GGA-PBEsol gives Li2Mg2BiAs (P21/m) (4 + 4 superlattice) an average distance between As and its 9 nearest neighbours of 2.760 Å and an average distance between Bi and its 9 nearest neighbours of 2.953 Å.
GGA-PBE predicts that ZrScRu6C2 (P4/mmm) (1 + 1 superlattice) has a Debye temperature from elastic constants of 562.9 K.
r2SCAN meta-GGA predicts that CsSnClBr2 (Pmmm) (remark: doubtful: it includes the strain energy of another functional's geometry) has a formation energy from the elements of -1.47 eV atom⁻¹.
DFT-LDA gives a 2D form of ordered In0.5Ga0.5Se0.5Te0.5 (two layers, turned 180°, Te over Se) (remark: doubtful) an ionization potential of 5.74 eV.
DFT-LDA gives MnFe3Ni3Co (Amm2) (1 + 1 superlattice) a near-Fermi-level density of states (DOS, window half-width ≈ 0.4 eV) of 1.338 states/eV per atom, a near-E_F spin polarization of -52.28 % and a highest spin moment of any atom of 3.020 μB.
MACE-MPA-0 (machine-learned potential) gives a sheet of VTeSe (remark: doubtful: it includes the strain energy of another functional's geometry) a formation energy from the elements of -0.51 eV atom⁻¹.
r2SCAN meta-GGA gives CrFeCN (P3m1) (1 + 1 superlattice) a total magnetic moment per atom of 1.06 μB/atom.
SCAN gives HfZrCN (P3m1) a computed E_gap of 0.00 eV.
PBE+D3(BJ) gives a sheet of Bi2Te3 (two layers, turned 180°, Te over Te) a unit cell dimension a of 4.338 Å, a mean nearest-neighbour distance of 3.089 Å, a thickness d from the bottommost to the topmost atom of 18.90 Å and a distance between the centres of the two layers of 11.33 Å.
DFT-LDA predicts that CoNiGeSi (P2_1/m) (1 + 1 superlattice) (remark: doubtful: it includes the strain energy of another functional's geometry) has a formation energy from the elements of -0.47 eV atom⁻¹.
WC predicts that ordered Hf0.5Zr0.5N (C2/m) has a formation energy from the elements of -2.16 eV atom⁻¹.
optB88-vdW predicts that ordered Ru2ZnSn0.5Ge0.5 (P4/mmm) (1 + 1 superlattice) has a volume per atom of 14.9 Å³/atom.
optB88-vdW predicts that HfZr2MoN4 (Cm) has a formation energy from the elements of -1.56 eV atom⁻¹.
HSE06+D3(BJ) gives a 2D form of Bi2SSe2 an electron affinity of 4.86 eV.
GGA-PBEsol gives A15 Mo3Pt a near-Fermi-level density of states (DOS, window half-width ≈ 0.4 eV) of 1.024 states/eV per atom.
GGA-PBE predicts that Na2BiSbS3Te (Cm) (1 + 1 superlattice) has a computed E_gap of 0.85 eV.
rev-vdW-DF2 predicts that a 2D form of molybdenum(IV) telluride (two layers, parallel, Te over a hollow) (remark: doubtful) has an ionization potential of 4.98 eV.
revPBE gives MgCdSeS (I212121) (1 + 1 superlattice) a m_h* (harmonic average over directions) of 0.487 m_e.
r2SCAN meta-GGA gives ordered PdSi0.5Ge0.5 (Pmc2_1) (1 + 1 superlattice) a calculated density of 8.411 g/cm³, a mean nearest-neighbour distance of 2.463 Å, a unit cell dimension a of 3.497 Å, a length of lattice vector b of 6.214 Å, a c lattice constant of 5.697 Å and an average distance between Ge and its 8 nearest neighbours of 2.632 Å.
DFT-LDA predicts that ordered Sn0.5Ge0.5S0.75SeTe0.25 (P3m1) (2 + 2 superlattice) (remark: doubtful: it includes the strain energy of another functional's geometry) has a formation energy from the elements of -0.23 eV atom⁻¹.
rev-vdW-DF2 gives a sheet of SnSe2 (two layers, parallel, Se over a deeper Se) an electron affinity of 5.54 eV.
GGA-PBEsol gives CdSnNP (P3m1) a calculated density of 5.776 g/cm³, a mean nearest-neighbour distance of 2.302 Å, a unit cell dimension a of 3.742 Å, a c lattice constant of 6.546 Å and a ⟨d_NN⟩ for Cd of 2.255 Å.
PET-OMAD-S+D3(BJ) (machine-learned potential) gives Mo2W2S4Se3Te (Pm) (1 + 1 superlattice) a bulk elastic modulus of 76 GPa.
In experiments on CsI (Pm-3m), the band gap is 6.0 eV (approximate, undoped). B3LYP gives CsCl-type CsI (Pm-3m) a computed E_gap of 5.45 eV.